First-principles data

ordered In0.5Ga0.5S (P-6m2), neutral In-on-Ga antisite defect, 32-atom cell, μi = μi(pure element) by PBE+D3(BJ) -> E_form 0.27 eV
ordered ZnS0.6Te0.4 (C2), neutral vacancy on the Te sublattice, 40-atom cell, μi = μi(pure element) by PET-OMAD-S+D3(BJ) (machine-learned potential) -> E_form 3.04 eV
Co2FeSi (Fm-3m), neutral Co vacancy, 32-atom cell, from the pure elements by PET-OMat-S (machine-learned potential) -> E_form 0.87 eV
Ge3Si (Imm2), neutral Ge vacancy (next to 2 Ge and 2 Si), 32-atom cell, Ge-rich by DFT (PBEsol) (remark: doubtful) -> E_form 2.57 eV
GeBiSbTe4, neutral Ge-on-Te antisite (next to 3 Bi and 3 Sb) in a sheet, 28-atom cell, from the pure elements by RPBE (remark: doubtful: it includes the strain energy of another functional's geometry) -> E_form 1.61 eV
Cd2SeTe (P1), neutral Se-on-Te antisite (site 1 of 3), 24-atom cell, from the pure elements by DFT (PBE) (remark: doubtful: it includes the strain energy of another functional's geometry) -> E_form -0.36 eV
AuCuO (Cmme), neutral vacancy on the O sublattice, 24-atom cell, μi = μi(pure element) by DFT (PBE) (remark: doubtful) -> E_form 0.95 eV
TaWN2 (Pmm2), neutral vacancy on the N sublattice (next to 4 Ta and 2 W), 32-atom cell, μi = μi(pure element) by r2SCAN meta-GGA -> E_form 2.37 eV
Al2Cu (P-3m1), neutral vacancy on the Al sublattice, Cu-rich environment, 27 atoms per supercell by DFT (PBEsol) (remark: doubtful) -> E_form 1.23 eV
InAlAsSb (R3m), neutral Sb-on-As antisite, 28-atom cell, from the pure elements by PET-OMat-S (machine-learned potential) -> E_form 0.47 eV
ordered AlP0.25Sb0.25As0.5 (I-4), neutral vacancy on the As sublattice (site 1 of 2), 32-atom cell, μi = μi(pure element) by PBEsol+D3(BJ) (remark: doubtful: it includes the strain energy of another functional's geometry) -> E_form 3.86 eV
cubic perovskite KNiF3, neutral vacancy on the Ni sublattice, 40-atom cell, μi = μi(pure element) by DFT (PBE) -> E_form 2.54 eV
wurtzite GaN (P63mc), neutral Ga vacancy, 36-atom cell, N-rich by MACE-MPA-0 (machine-learned potential) -> E_form 4.86 eV
B20 CoSi (P213), neutral B interstitial defect, Co-rich environment, 32 atoms per supercell by DFT (PBE) -> E_form 3.10 eV
TaW (Pm-3m), neutral W vacancy, 32-atom cell, W-rich by BLYP (remark: doubtful: it includes the strain energy of another functional's geometry) -> E_form 2.40 eV
PtAs2 (P-3m1), neutral vacancy on the Pt sublattice, As-rich environment, 27 atoms per supercell by DFT (PBE) (remark: doubtful: it includes the strain energy of another functional's geometry) -> E_form 0.70 eV
In3NPAs (Imm2), neutral vacancy on the N sublattice, 30-atom cell, μi = μi(pure element) by DFT (PBEsol) -> E_form 0.51 eV
GaAl3O6 (R3), neutral Ga-on-Al antisite (site 1 of 3), 40-atom cell, from the pure elements by DFT (PBE) -> E_form 3.11 eV
CoAuSi2 (Pmn21), neutral vacancy on the Si sublattice (site 2 of 2), 32-atom cell, μi = μi(pure element) by DFT (PBEsol) (remark: doubtful) -> E_form 0.18 eV
GaBP2 (R3m), neutral P vacancy (next to 3 B and 1 Ga), 28-atom cell, from the pure elements by DFT-LDA (remark: doubtful: it includes the strain energy of another functional's geometry) -> E_form 3.83 eV
YScFe4 (F-43m), neutral Y vacancy, 24-atom cell, from the pure elements by DFT-LDA (remark: doubtful: it includes the strain energy of another functional's geometry) -> E_form 3.68 eV
TiW2B6 (R-3m), neutral H interstitial, 36-atom cell, from the pure elements by DFT (PBE) -> E_form 2.35 eV
InAlNSb (R3m), neutral vacancy on the Sb sublattice, 28-atom cell, μi = μi(pure element) by DFT-LDA (remark: doubtful: it includes the strain energy of another functional's geometry) -> E_form 1.18 eV
ordered Ge0.2Si0.8 (R3m), neutral vacancy on the Si sublattice (site 5 of 8), Si-rich environment, 30 atoms per supercell by DFT (PBEsol) -> E_form 3.45 eV